* Bi1 In2 Ni3 in P-6m2, hexagonal: HSE atomic volume 18 Å^3/atom
* Al1 Ca1 Cu1 in P4/nmm, tetragonal: r²SCAN+SOC E_f -0.3 eV atom⁻¹
* SrZnSb in P63/mmc: HSE (remark: doubtful: it includes the strain energy of another functional's geometry) E_f -0.6 eV atom⁻¹
* Ba2 F2 Fe1 O2 in I4/mmm, tetragonal, at the lattice parameters of Sr2FeO2F2: r²SCAN+rVV10 net magnetization 0.5 μ_B/atom
* Al2 Co4 Nb3 Ni2 Ti1 in Cm, monoclinic: r²SCAN average bond length from Ti to its 8 closest atoms 2.620 Å, average bond length from Nb to its 8 closest atoms 2.646 Å
* Pt1 Ru1 in P4/nmm, tetragonal: LDA+SOC density of states within about 0.2 eV of the Fermi energy 0.880 states/eV per atom
* C4 Cu1 Ga1 N4 in P-43m, cubic, ε_[111] = -0.75%, uniaxial: HSE calculated minimum direct band gap 4.785 eV
* RhGaS in Pmn21, +1% uniaxial strain along [010]: GGA-PBEsol strain energy per atom 0.865 meV per atom, stress along the uniaxial loading direction (positive for tension) 1.773 GPa
* CdSe (cadmium selenide) in Fm-3m, cubic, ε_biax = +2.4% in the (110) plane, all other strains zero: AM05 density of states within about 0.2 eV of the Fermi energy 0.320 states/eV per atom, average electron speed at the Fermi level 3.914 10⁵ m/s, strain energy per atom 10.46 meV per atom, half-trace of the in-plane stress tensor (compression negative) 3.241 GPa
* Al1 As1 B1 Sb1 in Pmm2, orthorhombic, ε_biax = -1% in the (001) plane: r²SCAN density of states within about 0.2 eV of the Fermi energy 0.041 states/eV per atom, strain energy per atom 2.030 meV per atom, half-trace of the in-plane stress tensor (compression negative) -1.554 GPa
* Ra1 S1 Sr1 Te1 in R3m, rhombohedral, ε_[0001] = +1%, uniaxial: GGA-PBEsol calculated minimum direct band gap 1.972 eV
* Mo3 Nb4 Ni1 in Pmmm, orthorhombic: MACE-MPA-0 (machine-learned potential) incompressibility 222 GPa
* In3Al2P2As3 in Imm2: optB88-vdW harmonic mean of the directional hole effective masses 0.110 mₑ
* Ba2 O2 Te1 in C2/m, monoclinic: MS-PBEl calculated band-gap energy 1.9 eV
* Ca3 Cu2 Fe1 O6 in C2/m, monoclinic: HSE net magnetization 0.3 μ_B/atom
* As4 Ca2 Ga2 Sr1 in C2/m, monoclinic: r²SCAN (remark: without LO-TO splitting) highest-frequency Γ mode without LO–TO splitting 257 cm⁻¹